First-principles data

hydroxylated anatase TiO₂(001) surface (4.7 terminal OH/nm²), Ti atom (in C3H8O2Ti; bonded to 2 O, and to 2 O of the surface) of the adsorbed product of the step (O)2Ti(OiPr)2* + H2O → (O)2Ti(OH)(OiPr)* + iPrOH (earlier: Ti(OiPr)4 binds at O-H and loses OiPr as iPrOH, then the grafted group loses OiPr as iPrOH to another O-H), 0.78 nm⁻² coverage | r²SCAN ΔSCF on r²SCAN+rVV10 geometries (remark: not checked against measurements; the real surface's full reconstruction is left out; the product may have lower forms; less sure for a transition metal in a compound) | core-level Ti 2p3/2 binding-energy shift (relative to Ti bonded to 4 O in gaseous Ti(OiPr)4) 0.48 eV | initial-state part of the Ti 2p3/2 shift (relative to Ti bonded to 4 O in gaseous Ti(OiPr)4) 1.38 eV | final-state (screening) part of the Ti 2p3/2 shift (relative to Ti bonded to 4 O in gaseous Ti(OiPr)4) -0.90 eV